Computed values

## zircon-type ZrSiO$_{4}$, Vac$_\text{Zr}$-H$_\text{i}$ complex, charge state -1
r²SCAN results
remark: such values missed their lab check
initial-state O 1s core-level binding energy shift relative to the pristine crystal for an atom 3.6 Å from the defect center: -0.24 eV
initial-state Si 2p core-level binding energy shift relative to the pristine crystal for an atom 3.6 Å from the defect center: -0.79 eV
initial-state O 1s core-level binding energy shift relative to the pristine crystal for an atom 3.7 Å from the defect center: -0.10 eV

## hexagonal La$_{2}$O$_{3}$ (P$\bar{3}$m1, trigonal), Al$_\text{La}$-Ge$_\text{La}$ complex, charge state -1
r²SCAN results
remark: such values missed their lab check
initial-state O 1s core-level shift (CLS) in binding energy vs. pristine bulk, mean over 2 atoms 4.4 Å from the defect centre: -0.45 eV
initial-state O 1s core-level binding energy shift relative to the pristine crystal for an atom 4.5 Å from the defect center: -0.31 eV
initial-state O 1s core-level binding energy shift relative to the pristine crystal for an atom 4.9 Å from the defect center: -0.11 eV
initial-state O 1s core-level binding energy shift relative to the pristine crystal for an atom 5.3 Å from the defect center: -0.39 eV

## monoclinic ZrO2 (P21/c), C on O's site next to N on O's site, charge +3, on the O site with 3 Zr at 2.05 to 2.16 Å
r²SCAN results
remark: such values missed their lab check
initial-state O 1s core-level binding energy shift relative to the pristine crystal for an atom 3.5 Å from the defect center: 0.76 eV
initial-state O 1s core-level binding energy shift relative to the pristine crystal for an atom 3.6 Å from the defect center: 0.58 eV
initial-state O 1s core-level binding energy shift relative to the pristine crystal for an atom 3.8 Å from the defect center: 0.81 eV
initial-state O 1s core-level binding energy shift relative to the pristine crystal for an atom 4.0 Å from the defect center: 0.96 eV

## monoclinic HfO$_{2}$, Ba$_\text{Hf}$-Cu$_\text{i}$ complex, charge state -3
r²SCAN results
remark: such values missed their lab check
initial-state O 1s core-level binding energy shift relative to the pristine crystal for an atom 1.8 Å from the defect center: -0.81 eV
initial-state O 1s core-level binding energy shift relative to the pristine crystal for an atom 2.1 Å from the defect center: -0.87 eV
initial-state O 1s core-level binding-energy shift relative to the perfect crystal (single atom 2.5 Å from the defect center, lower value of the 2 inequivalent sites at that distance): -1.10 eV
initial-state O 1s core-level binding energy shift relative to the pristine crystal for an atom 2.5 Å from the defect center (higher value of 2 inequivalent site types at that distance): 0.25 eV
initial-state O 1s core-level binding energy shift relative to the pristine crystal for an atom 2.6 Å from the defect center: -1.00 eV
initial-state O 1s core-level binding energy shift relative to the pristine crystal for an atom 3.2 Å from the defect center: -1.27 eV

## HfZrO4 (Pc), C on O's site next to Ta on Hf's site, polar orthorhombic phase, Hf and Zr in alternate (001) planes, charge +3, on the O site with 2 Hf at 2.04 to 2.13 Å and 1 Zr at 2.17 Å
r²SCAN results
remark: such values missed their lab check
initial-state O 1s core-level binding energy shift relative to the pristine crystal for an atom 1.6 Å from the defect center: 2.33 eV
initial-state O 1s core-level binding energy shift relative to the pristine crystal for an atom 1.8 Å from the defect center: 2.08 eV
initial-state O 1s core-level binding energy shift relative to the pristine crystal for an atom 2.3 Å from the defect center: 1.18 eV
initial-state O 1s core-level binding energy shift relative to the pristine crystal for an atom 2.5 Å from the defect center: 0.94 eV
initial-state O 1s core-level binding energy shift relative to the pristine crystal for an atom 3.0 Å from the defect center: 0.43 eV
initial-state O 1s core-level binding energy shift relative to the pristine crystal for an atom 3.1 Å from the defect center: 0.88 eV

## sapphire (Al$_{2}$O$_{3}$), Ca$_\text{Al}$-Vac$_\text{O}$ complex, charge state +1
r²SCAN results
remark: such values missed their lab check
initial-state O 1s core-level binding-energy shift relative to the perfect crystal (single atom 2.4 Å from the defect center, lower value of the 2 inequivalent sites at that distance): -0.27 eV
initial-state O 1s core-level binding energy shift relative to the pristine crystal for an atom 2.4 Å from the defect center (higher value of 2 inequivalent site types at that distance): -0.04 eV
average initial-state O 1s core-level shift (CLS, binding-energy scale) from pristine bulk for 2 atoms in the shell 2.5 Å from the defect center, lower in value of the shell's 2 environments: -0.45 eV
initial-state O 1s core-level binding energy shift relative to the pristine crystal for an atom 2.5 Å from the defect center (higher value of 2 inequivalent site types at that distance): 1.03 eV
initial-state O 1s core-level binding energy shift relative to the pristine crystal for an atom 2.6 Å from the defect center: 0.81 eV
initial-state O 1s core-level binding energy shift relative to the pristine crystal for an atom 2.7 Å from the defect center: 0.94 eV

## argutite (GeO$_{2}$), Al$_\text{Ge}$-As$_\text{Ge}$ complex, charge state 0
r²SCAN results
remark: such values missed their lab check
initial-state O 1s core-level shift (CLS) in binding energy vs. pristine bulk, mean over 2 atoms 1.2 Å from the defect centre: 0.03 eV
average initial-state O 1s core-level shift (CLS, binding-energy scale) from pristine bulk for 2 atoms in the shell 2.4 Å from the defect center, lower in value of the shell's 2 environments: -0.49 eV
initial-state ΔE$_{B}$(O 1s) w.r.t. perfect crystal (avg. of 2 atoms at r = 2.4 Å from defect center, higher-valued of 2 site types at this r): 0.42 eV
average initial-state O 1s core-level shift (CLS, binding-energy scale) from pristine bulk for 2 atoms in the shell 3.1 Å from the defect center, lower in value of the shell's 2 environments: -0.66 eV
initial-state ΔE$_{B}$(O 1s) w.r.t. perfect crystal (avg. of 2 atoms at r = 3.1 Å from defect center, higher-valued of 2 site types at this r): 0.52 eV
initial-state O 1s core-level shift (CLS) in binding energy vs. pristine bulk, mean over 2 atoms 3.6 Å from the defect centre: -0.01 eV

## bixbyite Y$_{2}$O$_{3}$, Zr$_\text{Y}$-Zr$_\text{Y}$ complex, charge state 0, at the Y site coordinated by 6 O at 2.25–2.33 Å
r²SCAN results
remark: such values missed their lab check
initial-state O 1s core-level binding energy shift relative to the pristine crystal for an atom 3.7 Å from the defect center: -0.11 eV
initial-state O 1s core-level binding energy shift relative to the pristine crystal for an atom 3.9 Å from the defect center: 0.11 eV
initial-state O 1s core-level binding energy shift relative to the pristine crystal for an atom 4.4 Å from the defect center: -0.35 eV